Task: estimate the DFT-PBEsol result for Ge₃Se₅O (P1).
Answer: average volume per atom 24.4 Å^3/atom